DFT results

dehydrated amorphous SiO₂ with strained, exposed Si sites and 1.4 free OH/nm², C atom (in C3H9HfO3; bonded to 3 H and O; C-O 1.45 Å) of reacted Hf(OMe)4 (split into C3H9HfO3 (on O and Si) and CH3O (on Si)), coverage 0.69 × 10¹⁴ cm⁻² by PBEsol ΔSCF on r²SCAN+rVV10 geometries (remark: not checked against measurements; one small patch, and a learned potential made the glass; the surface is metastable, as it has a lower form; other products may be lower) => C 1s XPS chemical shift from C bound to 3 H and one O in gas-phase hafnium(IV) methoxide 0.73 eV
a-InGaO (In:Ga = 2:1), O atom (bonded to 2 In and 1 Ga; to 1 In and 2 Ga without the defect; 3.68 Å from the defect) at an O vacancy (charge +2; the missing O was bonded to 1 In and 2 Ga; nearest metals Ga at 2.3 Å, Ga at 2.4 Å, In at 2.4 Å, Ga at 3.1 Å and Ga at 3.1 Å) by LAK on r²SCAN geometries (remark: such values missed their lab check; a learned potential made the glass; the structure isn't a minimum in HSE06; includes a lasting rearrangement of the glass) => ¹⁷O C_Q 5.47 MHz
restructured amorphous Si₃N₄ surface bearing NH₂ and NH following exchange of 0.9 NH₂ per nm² for bromine, A = 1.16 nm² per surface cell by r²SCAN+rVV10 (remark: one patch of a glass that a learned potential made) => HOMO level of the slab's upper half relative to vacuum -5.40 eV, LUMO level of the upper half of the slab relative to vacuum -1.10 eV
Hf5Ge3 (P63/mcm), r2SCAN structure by r²SCAN + SOC + Boltzmann transport with a constant mean free path (remark: not checked against measurements) => transverse Lorentz-force magnetoresistance Δρ/ρ (mean over three axes, B × MFP = 100 T nm) 1.9 %, transverse Lorentz-force magnetoresistance Δρ/ρ (mean over three axes, B × MFP = 1000 T nm) 42 %, longitudinal Lorentz-force magnetoresistance Δρ/ρ0 (three-axis mean, B × mean free path = 100 T nm) 0.76 %, longitudinal Lorentz-force magnetoresistance Δρ/ρ0 (three-axis mean, B × mean free path = 1000 T nm) 15 %
amorphous InGaZnO4, reaction Ga-O + HF → Ga-F + H-O of one molecule with one Ga-O bond, at one 1.91 Å bond picked for a low transition state, with the attacked Ga bonded to 5 O, and the leaving O to 2 Ga and 1 In at angles of 104° and 105° to the bond by r²SCAN on r²SCAN+rVV10 geometries (remark: the same calculation in r2SCAN+rVV10 missed its lab check on reaction energies; a learned potential made the glass; other bonds change too; the search is unsure in glasses with a metal; the molecule falls apart with no barrier) => overall reaction energy from the free gas molecule and guest-free glass to the product (negative if downhill) -1.01 eV
4H-carborundum, Cl_C–V_C, 4H polytype, charge +2, spin 1/2, on the quasi-cubic site of C and the quasi-cubic site of C, about C1 symmetry, nucleus: C with 4 Si at 1.87 to 2.04 Å, 3.41 Å from the atom with the most spin by r²SCAN on HSE06 geometries (remark: in a test radical the isotropic part was over 25% off the all-electron value) => ¹³C Fermi contact term a 43.0 MHz, dipolar ¹³C hyperfine coupling constant T (A∥ = a_iso + 2T) 4.32 MHz
amorphous oxide with a metal composition of In:Ga:Zn = 1:3:2, Zn atom (bonded to 5 O; 3.37 Å from the defect) at an O vacancy (charge 0; the missing O was bonded to 1 In, 1 Ga and 2 Zn; nearest metals Ga at 1.4 Å, Zn at 1.4 Å, In at 2.5 Å, Zn at 2.7 Å and Zn at 3.4 Å) by HSE06 on r²SCAN geometries (remark: such values missed their lab check; a learned potential made the glass) => ⁶⁷Zn quadrupolar coupling constant C_Q 25.0 MHz
ordered Hf₀.₅Zr₀.₅O₂ (Pc), C_O–F_O, polar orthorhombic phase, Hf and Zr in alternate (001) planes, charge -3, on the O site with 2 Hf at 2.12 to 2.24 Å and 2 Zr at 2.15 to 2.26 Å and the O site with 2 Hf at 2.04 to 2.13 Å and 1 Zr at 2.17 Å, atom: C with 2 Hf at 2.10 to 2.11 Å, 2 Zr at 2.11 to 2.13 Å and 3 O at 2.66 to 2.72 Å, part of the defect by r²SCAN ΔSCF (remark: such values missed their lab check) => C 1s BE shift referenced to the carbon-on-oxygen defect with charge -2 -0.02 eV, initial-state C 1s binding-energy shift with respect to the C_O defect with charge -2 0.02 eV, C 1s XPS shift due to final-state effects (referenced to carbon substituting for oxygen in the -2 charge state) -0.04 eV